DFT results

When BeHgSnSe₄ (space group I4̄, tetragonal) is calculated with PBEsol, the elastic constant C13 is 33.34 GPa, the elastic constant C33 is 55.62 GPa, the elastic constant C44 is 28.73 GPa, the Poisson's ratio (Hill average) is 0.287, the longitudinal speed of sound in a polycrystal is 3.244 km/s and the transverse speed of sound in a polycrystal is 1.773 km/s.
We ran PBEsol on SrCa₂As₂ (space group P3̄m1, trigonal) and found that its bulk modulus is 39 GPa.
When WIr₂Co (space group Cmcm, orthorhombic) is calculated with MACE-MPA-0 (machine-learned potential) (remark: without LO-TO splitting), the top optical phonon is 240 cm-1.
When MgCd₂SSe₂ (space group Cmc2₁, orthorhombic) is calculated with LDA (remark: doubtful: it includes the strain energy of another functional's geometry), the energy of formation is -0.83 eV/atom.